DFT results

SrCaZnBi2 (Cmc21), electrons
functional: HSE06+SOC
Seebeck coefficient α for a doping density of 1e+18/cm³ at 600 K: -21 μV K⁻¹
Seebeck coefficient α for a doping density of 1e+19/cm³ at 600 K: -33 μV K⁻¹
Seebeck coefficient α for a doping density of 1e+20/cm³ at 600 K: -84 μV K⁻¹
Seebeck coefficient α for a doping density of 1e+21/cm³ at 600 K: -31 μV K⁻¹

AgMgRhF6 (P-31c), p-type carriers
functional: r2SCAN+SOC
remark: The holes are so heavy that they may hop rather than move in bands, which the calculation assumes
Seebeck coefficient α for a doping density of 1e+18/cm³ at 600 K: 838 μV K⁻¹
Seebeck coefficient α for a doping density of 1e+19/cm³ at 600 K: 640 μV K⁻¹
Seebeck coefficient α for a doping density of 1e+20/cm³ at 600 K: 442 μV K⁻¹
Seebeck coefficient α for a doping density of 1e+21/cm³ at 600 K: 244 μV K⁻¹

CuAuAl2Te4 (I-4), negative charge carriers (e⁻)
functional: HSE06+SOC
Seebeck coefficient α for a doping density of 1e+18/cm³ at 600 K: -332 μV K⁻¹
Seebeck coefficient α for a doping density of 1e+19/cm³ at 600 K: -163 μV K⁻¹
Seebeck coefficient α for a doping density of 1e+20/cm³ at 600 K: -126 μV K⁻¹

Y2HfO5 (Cmcm), p-type carriers
functional: r2SCAN+SOC
Seebeck coefficient α for a doping density of 1e+18/cm³ at 600 K: 748 μV K⁻¹
Seebeck coefficient α for a doping density of 1e+19/cm³ at 600 K: 550 μV K⁻¹
Seebeck coefficient α for a doping density of 1e+20/cm³ at 600 K: 353 μV K⁻¹
Seebeck coefficient α for a doping density of 1e+21/cm³ at 600 K: 165 μV K⁻¹

Ba2PO3N (Pnma), negative charge carriers (e⁻)
functional: r2SCAN+SOC
Seebeck coefficient α for a doping density of 1e+18/cm³ at 600 K: -686 μV K⁻¹
Seebeck coefficient α for a doping density of 1e+19/cm³ at 600 K: -488 μV K⁻¹
Seebeck coefficient α for a doping density of 1e+20/cm³ at 600 K: -292 μV K⁻¹
Seebeck coefficient α for a doping density of 1e+21/cm³ at 600 K: -114 μV K⁻¹

SrTe2 (I4/mcm), p-type carriers
functional: HSE06+SOC
Seebeck coefficient α for a doping density of 1e+18/cm³ at 600 K: 482 μV K⁻¹
Seebeck coefficient α for a doping density of 1e+19/cm³ at 600 K: 288 μV K⁻¹
Seebeck coefficient α for a doping density of 1e+20/cm³ at 600 K: 119 μV K⁻¹

IrBr3 (C2/m), p-type carriers
functional: HSE06+SOC
Seebeck coefficient α for a doping density of 1e+18/cm³ at 600 K: 771 μV K⁻¹
Seebeck coefficient α for a doping density of 1e+19/cm³ at 600 K: 573 μV K⁻¹
Seebeck coefficient α for a doping density of 1e+20/cm³ at 600 K: 375 μV K⁻¹
Seebeck coefficient α for a doping density of 1e+21/cm³ at 600 K: 179 μV K⁻¹

Li2BaCd2Ge2 (R-3m), p-type carriers
functional: r2SCAN+SOC
remark: The undoped crystal's own electrons and holes change the coefficient by 10 μV/K or more up to 10²¹ per cm³ at 300 K, up to 10²¹ at 600 K and up to 10²¹ at 900 K, and the second set's often at heavier doping and lower temperature too. Those values, of which some even have their sign reversed, hang on the overlap, and on giving electrons and holes the same relaxation time. r2SCAN can close a real gap. HSE06 gives these bands no gap
Seebeck coefficient α for a doping density of 1e+18/cm³ at 600 K: -15 μV K⁻¹
Seebeck coefficient α for a doping density of 1e+19/cm³ at 600 K: -15 μV K⁻¹
Seebeck coefficient α for a doping density of 1e+20/cm³ at 600 K: -14 μV K⁻¹
Seebeck coefficient α for a doping density of 1e+21/cm³ at 600 K: -7 μV K⁻¹

InTeBr (P21/c), negative charge carriers (e⁻)
functional: r2SCAN+SOC
Seebeck coefficient α for a doping density of 1e+18/cm³ at 600 K: -608 μV K⁻¹
Seebeck coefficient α for a doping density of 1e+19/cm³ at 600 K: -410 μV K⁻¹
Seebeck coefficient α for a doping density of 1e+20/cm³ at 600 K: -218 μV K⁻¹
Seebeck coefficient α for a doping density of 1e+21/cm³ at 600 K: -71 μV K⁻¹

NaY(BH4)4 (Cmcm), p-type carriers
functional: r2SCAN+SOC
Seebeck coefficient α for a doping density of 1e+18/cm³ at 600 K: 792 μV K⁻¹
Seebeck coefficient α for a doping density of 1e+19/cm³ at 600 K: 594 μV K⁻¹
Seebeck coefficient α for a doping density of 1e+20/cm³ at 600 K: 395 μV K⁻¹
Seebeck coefficient α for a doping density of 1e+21/cm³ at 600 K: 194 μV K⁻¹

HgAsP (P3m1), electrons
functional: HSE06+SOC
Seebeck coefficient α for a doping density of 1e+18/cm³ at 600 K: -478 μV K⁻¹
Seebeck coefficient α for a doping density of 1e+19/cm³ at 600 K: -309 μV K⁻¹
Seebeck coefficient α for a doping density of 1e+20/cm³ at 600 K: -139 μV K⁻¹
Seebeck coefficient α for a doping density of 1e+21/cm³ at 600 K: -60 μV K⁻¹

BiSbF8 (P21/m), p-type carriers
functional: HSE06+SOC
Seebeck coefficient α for a doping density of 1e+18/cm³ at 600 K: 766 μV K⁻¹
Seebeck coefficient α for a doping density of 1e+19/cm³ at 600 K: 568 μV K⁻¹
Seebeck coefficient α for a doping density of 1e+20/cm³ at 600 K: 370 μV K⁻¹
Seebeck coefficient α for a doping density of 1e+21/cm³ at 600 K: 173 μV K⁻¹

BaPd2P4 (I4/mmm), holes
functional: HSE06+SOC
Seebeck coefficient α for a doping density of 1e+18/cm³ at 600 K: 37 μV K⁻¹
Seebeck coefficient α for a doping density of 1e+19/cm³ at 600 K: 38 μV K⁻¹
Seebeck coefficient α for a doping density of 1e+20/cm³ at 600 K: 38 μV K⁻¹
Seebeck coefficient α for a doping density of 1e+21/cm³ at 600 K: 33 μV K⁻¹

Ca5Ge2N6 (C2/c), negative charge carriers (e⁻)
functional: HSE06+SOC
Seebeck coefficient α for a doping density of 1e+18/cm³ at 600 K: -435 μV K⁻¹
Seebeck coefficient α for a doping density of 1e+19/cm³ at 600 K: -242 μV K⁻¹
Seebeck coefficient α for a doping density of 1e+20/cm³ at 600 K: -88 μV K⁻¹

ScWN3 (R3c), negative charge carriers (e⁻)
functional: r2SCAN+SOC
Seebeck coefficient α for a doping density of 1e+18/cm³ at 600 K: -645 μV K⁻¹
Seebeck coefficient α for a doping density of 1e+19/cm³ at 600 K: -447 μV K⁻¹
Seebeck coefficient α for a doping density of 1e+20/cm³ at 600 K: -256 μV K⁻¹
Seebeck coefficient α for a doping density of 1e+21/cm³ at 600 K: -111 μV K⁻¹

CuBe2 (Fd-3m), p-type carriers
functional: r2SCAN+SOC
remark: The undoped crystal's own electrons and holes change the coefficient by 10 μV/K or more up to 10²¹ per cm³ at 300 K, up to 10²¹ at 600 K and up to 10²¹ at 900 K, and the second set's often at heavier doping and lower temperature too. Those values, of which some even have their sign reversed, hang on the overlap, and on giving electrons and holes the same relaxation time. r2SCAN can close a real gap
Seebeck coefficient α for a doping density of 1e+18/cm³ at 600 K: -1 μV K⁻¹
Seebeck coefficient α for a doping density of 1e+19/cm³ at 600 K: -1 μV K⁻¹
Seebeck coefficient α for a doping density of 1e+20/cm³ at 600 K: -1 μV K⁻¹
Seebeck coefficient α for a doping density of 1e+21/cm³ at 600 K: 0 μV K⁻¹